Computed values

hP12-tungsten diboride | r2SCAN | percent change of axes for 1 percent of volume (a): 0.37 | percent change of axes for 1 percent of volume (c): 0.25
Zr5GaSn3 (space group #193) | r2SCAN | percent change of axes for 1 percent of volume (a): 0.32 | percent change of axes for 1 percent of volume (c): 0.37
Sr5Mn5O13 (space group P4/m) | r2SCAN+U | percent change of axes for 1 percent of volume (a): 0.38 | percent change of axes for 1 percent of volume (c): 0.24
Mn3AlB4 (space group Pmmm) | r2SCAN | percent change of axes for 1 percent of volume (a): 0.64 | percent change of axes for 1 percent of volume (b): 0.19 | percent change of axes for 1 percent of volume (c): 0.17
K2NiF4-type dicalcium silicate (space group #139) | r2SCAN | percent change of axes for 1 percent of volume (a): 0.36 | percent change of axes for 1 percent of volume (c): 0.28
wurtzite CdTe (space group P63mc) | r2SCAN+rVV10 | percent change of axes for 1 percent of volume (a): 0.35 | percent change of axes for 1 percent of volume (c): 0.30
CaFe2O4-type BaLa2O4 | r2SCAN | percent change of axes for 1 percent of volume (a): 0.58 | percent change of axes for 1 percent of volume (b): 0.07 | percent change of axes for 1 percent of volume (c): 0.34
defect chalcopyrite zinc indium selenide | r2SCAN+rVV10 | percent change of axes for 1 percent of volume (a): 0.33 | percent change of axes for 1 percent of volume (c): 0.35
Y2CoGa8 (space group #123) | r2SCAN | percent change of axes for 1 percent of volume (a): 0.34 | percent change of axes for 1 percent of volume (c): 0.33
Ba3Bi2Te2S4 (space group #166) | r2SCAN+rVV10 | percent change of axes for 1 percent of volume (a): 0.23 | percent change of axes for 1 percent of volume (c): 0.54
HfPd5Si (space group #123) | r2SCAN | percent change of axes for 1 percent of volume (a): 0.34 | percent change of axes for 1 percent of volume (c): 0.32
MgZnSe2 (space group R3m) | r2SCAN+rVV10 | percent change of axes for 1 percent of volume (a): 0.34 | percent change of axes for 1 percent of volume (c): 0.32
Ti3O (space group P-31c) | r2SCAN | percent change of axes for 1 percent of volume (a): 0.35 | percent change of axes for 1 percent of volume (c): 0.30
Ba2MnB6O12 (space group #148) | r2SCAN+U | percent change of axes for 1 percent of volume (a): 0.16 | percent change of axes for 1 percent of volume (c): 0.68
Y3WB7 (space group #63) | r2SCAN | percent change of axes for 1 percent of volume (a): 0.34 | percent change of axes for 1 percent of volume (b): 0.37 | percent change of axes for 1 percent of volume (c): 0.29
NiAs-type chromium antimonide (space group #194) | r2SCAN | percent change of axes for 1 percent of volume (a): 0.28 | percent change of axes for 1 percent of volume (c): 0.43
ordered Mg0.2Hg0.4Cd0.4Se (space group #119) | r2SCAN+rVV10 | percent change of axes for 1 percent of volume (a): 0.32 | percent change of axes for 1 percent of volume (c): 0.35
DyCuCd (space group P-62m) | r2SCAN | percent change of axes for 1 percent of volume (a): 0.31 | percent change of axes for 1 percent of volume (c): 0.38
Sr6ScGa(BO3)6 (space group #148) | r2SCAN | percent change of axes for 1 percent of volume (a): 0.40 | percent change of axes for 1 percent of volume (c): 0.20
K2AuSb (space group #63) | r2SCAN+rVV10 | percent change of axes for 1 percent of volume (a): 0.38 | percent change of axes for 1 percent of volume (b): 0.06 | percent change of axes for 1 percent of volume (c): 0.57
CdGaPS (space group #160) | r2SCAN | percent change of axes for 1 percent of volume (a): 0.37 | percent change of axes for 1 percent of volume (c): 0.27
C40 niobium disilicide (space group #180) | r2SCAN | percent change of axes for 1 percent of volume (a): 0.37 | percent change of axes for 1 percent of volume (c): 0.26
CaMnF5 (space group C2/c) | r2SCAN+U | percent change of axes for 1 percent of volume (a): 0.28 | percent change of axes for 1 percent of volume (b): 0.26 | percent change of axes for 1 percent of volume (c): 0.44
wolframite-type nickel molybdate (space group #13) | r2SCAN+U | percent change of axes for 1 percent of volume (a): 0.38 | percent change of axes for 1 percent of volume (b): 0.36 | percent change of axes for 1 percent of volume (c): 0.26
ditungsten boride (space group #140) | r2SCAN | percent change of axes for 1 percent of volume (a): 0.34 | percent change of axes for 1 percent of volume (c): 0.32
Na5Sn2 (space group #166) | r2SCAN | percent change of axes for 1 percent of volume (a): 0.33 | percent change of axes for 1 percent of volume (c): 0.34
ordered AgInTe0.5S1.5 (space group #5) | r2SCAN+rVV10 | percent change of axes for 1 percent of volume (a): 0.32 | percent change of axes for 1 percent of volume (b): 0.42 | percent change of axes for 1 percent of volume (c): 0.24
yttrium scandate (space group #185) | r2SCAN | percent change of axes for 1 percent of volume (a): 0.34 | percent change of axes for 1 percent of volume (c): 0.32
SrW2O6 (space group #12) | r2SCAN+U | percent change of axes for 1 percent of volume (a): 0.17 | percent change of axes for 1 percent of volume (b): 0.11 | percent change of axes for 1 percent of volume (c): 0.72
Sc2TeS2 (space group #71) | r2SCAN+rVV10 | percent change of axes for 1 percent of volume (a): 0.30 | percent change of axes for 1 percent of volume (b): 0.19 | percent change of axes for 1 percent of volume (c): 0.51
Ti2GeSi (space group P21/m) | r2SCAN | percent change of axes for 1 percent of volume (a): 0.30 | percent change of axes for 1 percent of volume (b): 0.29 | percent change of axes for 1 percent of volume (c): 0.41
AgInSe2 (space group R-3m) | r2SCAN | percent change of axes for 1 percent of volume (a): 0.29 | percent change of axes for 1 percent of volume (c): 0.42